Simulation summary

According to LDA, Ti$_2$Nb$_2$MoC$_5$ (space group R$\bar{3}$m, No. 166) has a cell volume per atom of 10.3 Å³/atom.

According to PBE+D3(BJ), Hg2AsBr (space group R3m) has a DOS within ~0.2 eV of E$_F$ of 0.144 states/eV per atom, a second-order elastic constant C$_{11}$ of 47.31 GPa, a second-order elastic constant C$_{12}$ of 45.41 GPa, a second-order elastic constant C$_{13}$ of 13.12 GPa, a second-order elastic constant C$_{33}$ of 39.25 GPa and a second-order elastic constant C$_{44}$ of -0.55 GPa.

At the PBE level, Ga$_2$AlSb$_3$ (space group Cm, No. 8) shows a formation energy per atom of -0.15 eV/atom.

According to PBEsol, LaYAl2O6 (space group R32) (+2.4% uniaxial strain along [11-20]) (remark: doubtful: the cells may differ in a second way, such as a distortion that only some of them made, so their differences needn't come from the stated change) has a calculated electronic band gap of 4.25 eV.